Calculated properties

DFT-LDA predicts that ZnSnO2 in P4mm has a lowest optical phonon frequency at Γ (imaginary shown as negative) of 153.8 1/cm.
DFT (PBEsol) gives a 2D slab of HfSeTe a lowest optical phonon frequency at Γ (imaginary shown as negative) of 90.22 1/cm.
r2SCAN meta-GGA predicts that aluminum nitride ((0001) plane strained biaxially by +1%) has a lowest optical phonon frequency at Γ (imaginary shown as negative) of 252.8 1/cm and a mean high-frequency relative permittivity of 4.224. In the lab, unstrained AlN (P63mc) shows an electronic permittivity of 4.6.
DFT (PBE) predicts that a 2D slab of indium monoselenide (-0.5% equibiaxial in-plane strain) has a lowest optical phonon frequency at Γ (imaginary shown as negative) of 36.74 1/cm.
DFT-LDA predicts that ZrHfPb2O6 in P4/mmm (pressurized to 12 GPa) has a lowest optical phonon frequency at Γ (imaginary shown as negative) of -150.2 1/cm.
r2SCAN+rVV10 gives Zn2Cd2S3Se in P3m1 a lowest optical phonon frequency at Γ (imaginary shown as negative) of 19.24 1/cm.
GFN1-xTB (tight binding) gives ordered Ga0.5Al0.5P in P3m1 (pressurized to 1 GPa) a lowest optical phonon frequency at Γ (imaginary shown as negative) of 80.94 1/cm.
SCC-DFTB (tight binding) gives silicon-III ((001) plane strained biaxially by -1%) a lowest optical phonon frequency at Γ (imaginary shown as negative) of 168.4 1/cm.
DFT (PBE) predicts that WC-type niobium nitride in P-6m2 has a lowest optical phonon frequency at Γ (imaginary shown as negative) of 503.5 1/cm.
DFT (PBE) predicts that Si2GeO6 in C2 has a lowest optical phonon frequency at Γ (imaginary shown as negative) of 114.3 1/cm.
rev-vdW-DF2 gives H2CoO2 in P-3m1 a lowest optical phonon frequency at Γ (imaginary shown as negative) of 305.2 1/cm.
MACE-MPA-0 (machine-learned potential) predicts that Ga2InScO6 in R3 has a lowest optical phonon frequency at Γ (imaginary shown as negative) of 141.0 1/cm.